r²SCAN gives cubic AuScZn2 (F-43m) a nearest neighbours (Au–Zn) of 2.78 Å, a nearest neighbours (Sc–Au) of 2.78 Å and a nearest neighbours (Sc–Zn) of 2.78 Å.
r2SCAN+U predicts that NiTiO3 (P1) has a calculated least direct gap of 2.04 eV.
r²SCAN predicts that orthorhombic AgF3Zn (Cmcm) has an electron density of states mass of 0.48 m_e, an effective density of conduction states at 300 K of 8.4e+18 per cm³, a distance to the next conduction band of 2.51 eV, a hole mass of 9.7 m_e, a hole density of states mass of 13 m_e and an effective density of valence states at 300 K of 1.2e+21 per cm³.
r²SCAN gives cubic PdScZn3 (Pm-3m) a bulk modulus of 107 GPa.
r²SCAN gives Mg4HfAu5 (P4/mmm) a states at the Fermi level of 0.34 per eV per atom.
r2SCAN + spin-orbit coupling predicts that monoclinic BLiO3Sr (P21/c) has a valence spin splitting of 0.00 meV, a valence spin splitting coefficient α of 0.00 eV Å, a conduction spin splitting of 0.00 meV and a conduction spin splitting coefficient α of 0.00 eV Å.
r2SCAN + spin-orbit coupling gives Ba2Y2Ge4O13 (C2/c) a valence spin splitting of 0.00 meV, a valence spin splitting coefficient α of 0.00 eV Å, a conduction spin splitting of 0.00 meV and a conduction spin splitting coefficient α of 0.00 eV Å.
r2SCAN+rVV10 predicts that tetragonal BrTe2Tl5 (I4/mcm) has an electrons per atom (filled shells, Tl 6s) of 1.8, a band centre from the valence band top (filled shells, Tl 6s) of -5.34 eV, an electrons per atom (filled shells, Tl 6p) of 1.1, an electrons per atom (filled shells, Te 5s) of 1.7, a band centre from the valence band top (filled shells, Te 5s) of -10.83 eV and an electrons per atom (filled shells, Te 5p) of 4.3.
HSE gives monoclinic Br6Cu2MnTl2 (C2/m) a calculated band gap of 3.2 eV.
r²SCAN gives LaIrGe3 (I4mm) a shear modulus of 55.1 GPa, a Young's modulus of 142 GPa, a Poisson ratio of 0.29, a density of 9.12 g/cm³, a hydrostatic bulk modulus of 112 GPa and a universal anisotropy index of 0.10.
r2SCAN+U predicts that CsKWF6 (P-31c) has an electrons per atom (filled shells, Cs 5p) of 6.0, a band centre from the valence band top (filled shells, Cs 5p) of -7.60 eV, an electrons per atom (filled shells, K 3p) of 6.0, a band centre from the valence band top (filled shells, K 3p) of -12.86 eV, an electrons per atom (filled shells, W 5d) of 3.3 and a band centre from the valence band top (filled shells, W 5d) of -3.97 eV.
r²SCAN predicts that orthorhombic CuVZn (Cmme) has a volume of 13 Å³ per atom.